Ir(111) with a single adatom, reaction Ir(hfac)3* → Ir(hfac)3(g) at the added Ir atom (originally bonded to 3 Ir), 1.59 nm² cell by RPBE//r2SCAN+rVV10 (remark: not checked against measurements) → E_des of the etch product -2.20 eV
Ga2O3 (amorphous), Ga atom (neighbours O at 1.90, 1.94, 1.95, 1.97, 1.99 and 2.21 Å; nearest metal Ga at 2.94 Å; 4.88 Å from the defect) at an O vacancy (charge +1; the missing O was bonded to 3 Ga; nearest metals Ga at 1.9 Å, Ga at 2.0 Å, Ga at 2.2 Å, Ga at 3.1 Å and Ga at 3.3 Å) by r²SCAN (remark: not checked against measurements; a learned potential made the glass; this method's Ga and In couplings were 30 to 70% too small in two measured radicals; the isotropic part lacks core polarization; this form is never the stable one in HSE06) → a_iso for ⁶⁹Ga 55.6 MHz, ⁶⁹Ga hyperfine tensor eigenvalue closest to zero 53.7 MHz, intermediate-magnitude principal value of the ⁶⁹Ga hyperfine tensor 54.0 MHz, largest-magnitude ⁶⁹Ga A-tensor principal component 59.1 MHz
bare tungsten(110), reaction Ta(NMe2)5 → Ta(NMe2)4* + NMe2* (Ta(NMe2)5 = pentakis(dimethylamido)tantalum) at a full inhibitor layer of (dimethylamino)trimethylsilane (bound by SiMe3(NMe2) → SiC5H14N* + ½ H2; 2.0 per nm²), less one molecule per cell,, 1.48 nm² cell by r2SCAN+rVV10 (remark: not checked against measurements; the top may be a constrained point on the way into the layer) → apparent activation energy relative to the separated reactants -0.28 eV, inhibitor-induced shift in transition-state energy (inhibited minus uninhibited surface, each at its best site) 2.27 eV
a-Al2O3 slab with 7.2 surface OH per nm², reaction Ru(tmm)(CO)3 → Ru(tmm)(CO)2* + CO (Ru(tmm)(CO)3 = tricarbonyl(trimethylenemethane)ruthenium) at a full inhibitor layer of acetic acid (bound by AcOH + OH* → C2H3O2* + H2O; 5.4 per nm²), 1.11 nm² cell, gas at 10 Pa by transition-state theory on ωB97M-V//r2SCAN+rVV10 (remark: not checked against measurements; a higher saddle may lie on the way; a surface atom is drawn up, over an unknown barrier; an unconfirmed saddle; one patch of a glass that a learned potential made; the reference layer relaxed to a lower form; the slab has a lower form; with estimated vibrations) → log10 of the site-normalised net rate (s⁻¹) at 150 °C, parallel reactions not considered -28.0, log10 of the site-normalised net rate (s⁻¹) at 250 °C, parallel reactions not considered -22.7, log10 of the site-normalised net rate (s⁻¹) at 350 °C, parallel reactions not considered -19.1
gas-phase ion-pair formation e⁻ + AlH2(OSiMe3) → AlH(OSiMe3)⁺ (rearranged) + H⁻ + e⁻ by r2SCAN-D4//ωB97X-D3(BJ) (remark: not checked against measurements) → thermochemical threshold at 0 K 9.21 eV
amorphous InGaZnO4 quenched at 3 K/ps, In atom (bonded to 6 O; 2.60 Å from the defect) at interstitial H (charge +1; as a hydroxyl; nearest metals Ga at 2.5 Å, Ga at 2.6 Å, In at 2.6 Å, In at 2.7 Å and In at 2.7 Å) by r²SCAN (remark: not checked against measurements; a learned potential made the glass; without the cell's charged background, about 0.2 eV higher per unit of positive charge; with the core hole its sign may differ) → In 1s BE shift (initial state only) vs. mean In BE of the defect-free film -0.23 eV, change in the atom's initial-state In 1s binding energy on introducing the defect 0.26 eV
a single Cl adatom on monolayer WSe2 by transition-state theory on rev-vdW-DF2 (remark: the same calculation in r2SCAN+rVV10 missed its lab check on barriers; the prefactor is assumed, and may be tenfold off; only a scale, as the barrier is under 3 kT) → hopping rate per path in the easiest direction at 25 °C 7.9e+11 s⁻¹, hopping rate per path in the easiest direction at 100 °C 1.5e+12 s⁻¹, hopping rate per path in the easiest direction at 250 °C 3.4e+12 s⁻¹, hopping rate per path in the easiest direction at 400 °C 5.6e+12 s⁻¹
clean (0001) surface of ruthenium, Si atom (in C6H14NSi; bonded to N, and to 3 Ru of the surface) of reacted SiH3(NiPr2) (split into C6H14NSi (on Ru) and 3 × H (on Ru)), coverage 0.99 per nm² by r2SCAN on r2SCAN+rVV10 geometries (remark: other products may be lower) → atoms-in-molecules (AIM) charge on Si in the ground state 1.48 e, net Bader charge of the core-ionized silicon atom, core-hole charge included 0.66 e, Bader electron gain ΔN of the adsorbate in response to core ionization (overestimates the transferred charge) 1.65
gas-phase reaction cyclo[CH2CH2CH2CH2CH2] → cyclo[CH2CH2CH2CHCH] + H2 by ωB97M-V//PBE0-D3(BJ) (remark: this method missed its lab check on main-group barriers) → activation enthalpy of an individual reaction step at 298 K 483.7 kJ/mol
otherwise H-covered Si(001)-2×1, band of the twist of BH2 bonded to Ge and Si (one mode per cell) at the reacting site after the step BH3(g) → BH2* + H* (at the two atoms of one dimer (bare Si and bare Ge)), 2.4 nm² cell by rev-vdW-DF2 (remark: the product may have lower forms) → band position (harmonic approximation) 668 cm^-1
monoclinic HfO2, tungsten-for-hafnium substitution (W_Hf), charge -2, spin 1, about C1 symmetry, nucleus: Hf with 7 O at 2.01 to 2.27 Å, 3.19 Å from the atom with the most spin by r2SCAN on HSE06 geometries (remark: hardly checked against measurements for such a metal; this charge is never the stable one; the isotropic part lacks core polarization) → A_iso(¹⁷⁷Hf) 10.6 MHz, axial part (A∥ − A_iso)/2 of the ¹⁷⁷Hf hyperfine tensor 0.26 MHz
the reaction CH2C* → CH2* + C* on Al-terminated Al3Ti(110) by r2SCAN+rVV10//rev-vdW-DF2 (remark: the same calculation in rev-vdW-DF2 missed its lab check; the saddle has no imaginary mode on a rigid slab) → forward activation barrier from the adsorbed reactant 1.51 eV
peroxide defect formed by hole self-trapping (charge state +2) in amorphous In-Ga-Zn-O (In:Ga:Zn = 3:1:2), on atoms within a few Å of an O site at the top of the valence band, originally bonded to Zn at 1.97 Å, Zn at 1.99 Å, In at 2.09 Å, Zn at 2.17 Å, Fermi level at the conduction band minimum, against the perfect film by HISS (remark: a learned potential made the glass; not checked against measurements, and a related check on crystals missed; one site in one model) → defect formation energy E^f[X^q] for q = +2 4.07 eV
gas-phase reaction As(SH)3 → As(SH)2 + SH by a collision-limit estimate on ωB97M(2)//PBE0-D3(BJ) (remark: not checked against measurements) → log10(k∞,max/s⁻¹) at 200 °C -8.7, log10(k∞,max/s⁻¹) at 300 °C -4.0, log10(k∞,max/s⁻¹) at 400 °C -0.8
bare molybdenum(110), reaction HfCp(NMe2)3 → C11H22HfN3* + H* (by C-H scission; HfCp(NMe2)3 = (cyclopentadienyl)tris(dimethylamido)hafnium), 1.12 nm² cell by optB88-vdW//r2SCAN+rVV10 (remark: not checked against measurements) → ΔE, separated reactants → adsorbed products -3.49 eV
the gas-phase dissociative ionization e⁻ + Rh(NMe2) → Rh + NMe2⁺ + 2 e⁻ by CCSD(T)//ωB97X-D3(BJ) (remark: not checked against measurements; a ground state's spin is unsure; an atom's spin-orbit lowering may be too small; the ion is taken intact, though it has a lower isomer) → thermochemical threshold at 0 K 11.20 eV